DFT results

GGA-PBEsol gives Mg₃RuC₄(100) surface in Immm (6.8 Å thick) a mean distance to the nearest neighbour of 1.796 Å, a distance between the film's outermost nuclei of 5.471 Å and a shortest distance between two atoms of 1.300 Å. GGA-PBEsol gives the (11-20) surface of Si2CGe in P3m1 (8.6 Å film) a mean distance to the nearest neighbour of 2.056 Å, a distance between the film's outermost nuclei of 8.586 Å and a shortest distance between two atoms of 1.758 Å. GGA-PBEsol predicts that the (100) surface of CoNi2Al3 in Cmmm (8.1 Å film) has a mean distance to the nearest neighbour of 2.417 Å, a distance between the film's outermost nuclei of 6.328 Å and a shortest distance between two atoms of 2.362 Å. GGA-PBE predicts that the (010) surface of In2GaAsSb2 in Imm2 (13.5 Å film) has a mean distance to the nearest neighbour of 2.668 Å, a distance between the film's outermost nuclei of 11.64 Å and a shortest distance between two atoms of 2.615 Å. r²SCAN gives the (111) surface of CuAl3 in Pm-3m (4.5 Å film) a mean distance to the nearest neighbour of 2.712 Å, a distance between the film's outermost nuclei of 2.370 Å and a shortest distance between two atoms of 2.712 Å. GGA-PBE predicts that CoNiAs₂(11-20) surface in P-3m1 (7.2 Å thick) has a mean distance to the nearest neighbour of 2.329 Å, a distance between the film's outermost nuclei of 5.752 Å and a shortest distance between two atoms of 2.257 Å. r²SCAN predicts that Rh₃Al(0001) surface in P6₃/mmc (4.3 Å thick) has a mean distance to the nearest neighbour of 2.580 Å, a distance between the film's outermost nuclei of 2.090 Å and a shortest distance between two atoms of 2.580 Å. GGA-PBEsol predicts that Mg₂HgZnSe₄(010) surface in Cm (8.4 Å thick) has a mean distance to the nearest neighbour of 2.477 Å, a distance between the film's outermost nuclei of 6.999 Å and a shortest distance between two atoms of 2.373 Å. GGA-PBEsol predicts that the (001) surface of CoNiGeSi in P21/m (17.6 Å film) has a mean distance to the nearest neighbour of 2.271 Å, a distance between the film's outermost nuclei of 16.30 Å and a shortest distance between two atoms of 2.233 Å. GGA-PBEsol gives RuCuAl₄(101) surface in P4/mmm (10.0 Å thick) a mean distance to the nearest neighbour of 2.458 Å, a distance between the film's outermost nuclei of 7.913 Å and a shortest distance between two atoms of 2.408 Å. GGA-PBE predicts that CoCuSi₂(010) surface in Pmc2₁ (11.5 Å thick) has a mean distance to the nearest neighbour of 2.316 Å, a distance between the film's outermost nuclei of 10.26 Å and a shortest distance between two atoms of 2.258 Å. GGA-PBEsol gives fluorite-type NiSi₂(111) surface (15.6 Å thick) a mean distance to the nearest neighbour of 2.317 Å, a distance between the film's outermost nuclei of 13.80 Å and a shortest distance between two atoms of 2.296 Å. rev-vdW-DF2 gives a sheet of TlI in Cmcm (2 layers) a mean distance to the nearest neighbour of 3.308 Å, a height between the outermost atoms of 10.08 Å and a mean spacing of the layers of 6.474 Å. GGA-PBE gives Mn₂ZnAl(110) surface in P4/mmm (7.7 Å thick) a mean distance to the nearest neighbour of 2.608 Å, a distance between the film's outermost nuclei of 6.022 Å and a shortest distance between two atoms of 2.588 Å. GGA-PBE predicts that YSc₂AlN₄(010) surface in C2/m (6.4 Å thick) has a mean distance to the nearest neighbour of 2.007 Å, a distance between the film's outermost nuclei of 5.174 Å and a shortest distance between two atoms of 1.878 Å. GGA-PBE predicts that PdNiGeSi(100) surface in Pmn2₁ (7.0 Å thick) has a mean distance to the nearest neighbour of 2.340 Å, a distance between the film's outermost nuclei of 5.129 Å and a shortest distance between two atoms of 2.270 Å. GGA-PBEsol gives the (001) surface of MoSi2-type Au2Al in I4/mmm (17.4 Å film) a mean distance to the nearest neighbour of 2.717 Å, a distance between the film's outermost nuclei of 15.86 Å and a shortest distance between two atoms of 2.674 Å. r²SCAN predicts that Sn₄GeSeTe₄(11-20) surface in R3m (4.3 Å thick) has a mean distance to the nearest neighbour of 2.837 Å, a distance between the film's outermost nuclei of 2.111 Å and a shortest distance between two atoms of 2.555 Å. PBE+D3(BJ) gives a free-standing 2D crystal of 2H-CdI₂ in P-3m1 (4 monolayers) a mean distance to the nearest neighbour of 3.000 Å, a height between the outermost atoms of 24.01 Å and a mean spacing of the layers of 6.846 Å. rVV10 predicts that a free-standing 2D crystal of PbO in P4/nmm (4 monolayers) has a mean distance to the nearest neighbour of 2.362 Å, a height between the outermost atoms of 17.51 Å and a mean spacing of the layers of 5.035 Å. r²SCAN gives Ti₂ZrCN₂(110) surface in I4/mmm (6.6 Å thick) a mean distance to the nearest neighbour of 2.097 Å, a distance between the film's outermost nuclei of 4.659 Å and a shortest distance between two atoms of 2.001 Å. GGA-PBEsol predicts that Pt₂Al₃(10-10) surface in P-3m1 (14.6 Å thick) has a mean distance to the nearest neighbour of 2.487 Å, a distance between the film's outermost nuclei of 13.11 Å and a shortest distance between two atoms of 2.434 Å. GGA-PBEsol predicts that ordered Hf₀.₅Zr₀.₅N(11-20) surface in P-6m2 (4.7 Å thick) has a mean distance to the nearest neighbour of 2.098 Å, a distance between the film's outermost nuclei of 3.032 Å and a shortest distance between two atoms of 2.040 Å. GGA-PBEsol gives the (001) surface of TiB in Pnma (9.1 Å film) a mean distance to the nearest neighbour of 2.015 Å, a distance between the film's outermost nuclei of 7.979 Å and a shortest distance between two atoms of 1.740 Å.